Simulation summary

formula, symmetry, system, functional, remark, result
surface reaction EtCpH(ads) → EtCp(ads) + H(ads) on Ru(10-15), -, EtCpH: 1-ethylcyclopentadiene, harmonic transition-state theory on RPBE//rev-vdW-DF2, -, "log10 of the rate constant of the forward reaction in s⁻¹ at 200 °C 8.3; log10 of the rate constant of the forward reaction in s⁻¹ at 300 °C 9.2; log10 of the rate constant of the forward reaction in s⁻¹ at 400 °C 9.9; log10 of the reverse rate constant in s⁻¹ at 300 °C, per site at unit coverages 5.1; log10 γ at 300 °C, γ = reaction probability per gas-surface collision 0.0"
amorphous InGaZnO_x (In/Ga/Zn molar ratio 1/3/6), -, "O atom (bonded to 1 In, 1 Ga and 2 Zn; 3.83 Å from the defect) at an O vacancy (charge +2; the missing O was bonded to 1 In, 2 Ga and 1 Zn; nearest metals Zn at 2.3 Å, In at 2.6 Å, Ga at 2.8 Å, Ga at 2.9 Å and Ga at 3.1 Å)", r2SCAN, such values missed their lab check; a learned potential made the glass, oxygen-17 quadrupolar coupling C_Q 3.74 MHz; EFG asymmetry parameter η 0.38
N in place of one Si atom 0.6 Å below the Si-terminated hexagonal MoSi2(10-11) surface, -, N shifts off the site during geometry optimization, rev-vdW-DF2, "this method missed its lab check on pure metals; metastable, as a structure with a displaced host atom lies over 1 eV lower", "substitution energy of N for Si (N referenced to gas-phase NH3 minus 3/2 H2, Si to solid Si) 1.82 eV; ΔE_seg (this site minus the equivalent site at 4.5 Å depth) -1.70 eV"
dissociative electron attachment to gas-phase Fe(OH)2 forming OH⁻ and Fe(OH), -, -, B2GP-PLYP-D3(BJ)//ωB97X-D3(BJ), not checked against measurements; a ground state's spin is unsure, reaction threshold energy from thermochemistry at 0 K 2.82 eV
amorphous Ta2O5 with 4.7 OH per nm², -, "tricarbonyl(trimethylenemethane)ruthenium adsorbed on a full inhibitor layer of ethanol (bound by EtOH + OH* → C2H5O* + H2O; 4.7 per nm²), less one molecule per cell,, 1.27 nm² cell", transition-state theory on rev-vdW-DF2//r2SCAN+rVV10, not checked against measurements; one patch of a glass that a learned potential made; the slab has a lower form; with estimated vibrations, log10 of the rate constant for non-dissociative desorption in s⁻¹ at 150 °C 12.5
amorphous InGaZnO4, -, "O atom (bonded to 2 In, 1 Ga and 1 Zn; 3.01 Å from the defect) at an O vacancy holding one H (charge +1; as H on metal; the missing O was bonded to 2 In and 1 Zn; nearest metals In at 2.1 Å, In at 2.1 Å, Zn at 2.3 Å, Ga at 2.9 Å and Zn at 3.1 Å)", HSE06 on r2SCAN geometries, "such values missed their lab check; a learned potential made the glass; the structure isn't a minimum in HSE06; the sign means little, as η is near 1", oxygen-17 quadrupolar coupling C_Q -2.61 MHz
"methyl-terminated amorphous SiO2 with residual OH (2.8 Si-CH3 and 1.4 OH per nm²), a model of SiOCH", -, "HfCl4 adsorbed, A = 1.45 nm² per cell", optB88-vdW//r2SCAN+rVV10, not checked against measurements; one patch of a glass that a learned potential made; the slab may have a lower form, E_ads of the molecule (negative = bound) -1.02 eV
NH3 on bare t-W2N(001) (β-Mo2N structure type), -, "not dissociated, surface concentration 0.68E14 cm-2", r2SCAN+rVV10, "the surface is metastable, as it has a lower form", "Q_Bader(adsorbate), net 0.07 e; change in work function on adsorption (ΔΦ) -0.48 eV"
"SiH2(NHtBu)2 adsorbed on fluorinated α-Al2O3(0001), with 15.3 bridging F per nm²", -, "not dissociated, surface concentration 0.73E14 cm-2", r2SCAN+rVV10, not checked against measurements, "electronic adsorption energy ΔE_ads, exothermic negative -0.55 eV"
amorphous InGaZnO_x (In/Ga/Zn molar ratio 5/1/3), -, "O atom (neighbours Ga at 1.89 Å (which has 5 O), In at 2.11 Å (4 O), In at 2.42 Å (6 O), In at 2.61 Å (6 O); 2.82 Å from the defect) at an O vacancy holding one H (charge -1; as H on metal; the missing O was bonded to 2 In, 1 Ga and 1 Zn; nearest metals In at 1.8 Å, In at 1.9 Å, In at 2.7 Å, In at 3.3 Å and Ga at 3.6 Å)", r2SCAN, "not checked against measurements; a learned potential made the glass; it may ionize in a larger cell; metals trap two of the electrons, and in HSE06 such forms are almost never as stable as charge +1; without the cell's charged background, about 0.2 eV higher per unit of positive charge; with the core hole its sign may differ", "O 1s binding energy shift without final-state effects, relative to the O average in the defect-free film -1.01 eV; initial-state O 1s core-level binding energy shift relative to the same atom in the defect-free structure -1.18 eV"
interstitial H2O (molecular or as 2 OH) in a-In-Ga-Zn-O with In:Ga:Zn = 2:1:2, -, "at a site beside a void where it rests at charge 0 as two hydroxyls, with O bonded to In at 2.19 Å, Zn at 2.24 Å, In at 2.28 Å, and O bonded to Zn at 2.07 Å, Zn at 2.15 Å, In at 2.23 Å, Fermi level at the conduction band minimum, against water vapour", HSE06 (relaxed in HSE06), "a learned potential made the glass; not checked against measurements, and a related check on crystals missed; without dispersion; one site in one model", formation energy in charge state 0 -0.57 eV
Li2Pt, "P6/mmm, No. 191", -, r2SCAN (VASP), not checked against measurements; the lattice has imaginary phonons at 295 K in one or more functionals, ρ₀λ product along a (constant mean free path approximation) 26.2 ×10⁻¹⁶ Ω m²; ρλ along the c axis at constant λ 6.72 ×10⁻¹⁶ Ω m²; direction-averaged ρ₀λ product (constant mean free path approximation) 13.3 ×10⁻¹⁶ Ω m²